Calculated properties

| formula | system | method | remark | result |
|---|---|---|---|---|
| reaction 1/2 [ScBr3]2(g) + 5/2 SiH3CH3(g) → ScSi(s) + 3/2 SiBr2(g) + 5/2 H2(g) + 5/2 CH4(g) | - | rev-vdW-DF2 | this method missed its lab check, putting depositions too far uphill | electronic energy change of the reaction, ΔE 2.46 eV; ΔG_rxn (200 °C, each gas at 1 bar) 0.52 eV; ΔG_rxn (300 °C, each gas at 1 bar) 0.13 eV; ΔG_rxn (400 °C, each gas at 1 bar) -0.26 eV |
| excess Ca atom in non-crystalline La2O3 | charge: +2, configurational average over supercells | r2SCAN | a learned potential made the glass | Bader charge of Ca at the highest-energy point of the migration path 1.52 e; total magnetic moment at the transition state of migration 0.0 μ_B; shortest interatomic distance to Ca at the migration transition state 2.20 Å; host strain energy at the saddle point of the hop 3.68 eV |
| fluorinated monoclinic HfO2(-111) with 18.3 × 10¹⁴ F atoms/cm² | one impact of a neutral 25 eV Kr atom, θ = 0°, impact point 0.1 Å from the uppermost Hf atom, impact parameter 0.54 Å to an F at +1.8 Å and 0.10 Å to an Hf at 0 Å relative to the top, Ts = 0 K | RPBE on r2SCAN geometries | not checked against measurements; one trajectory, not a mean | net energy change of the relaxed slab plus any departed species at rest, relative to the pristine slab and the free projectile 1.26 eV |
| amorphous In-Ga-Zn-O (In:Ga:Zn = 2:1:3) | Zn atom (bonded to 4 O at 1.87 to 2.04 Å) (the lower in coupling of 2 such), quenched, defect-free, sample ID 7 | r2SCAN | such values missed their lab check; a learned potential made the glass | ⁶⁷Zn NQCC (C_Q) -26.9 MHz; EFG tensor asymmetry 0.67 |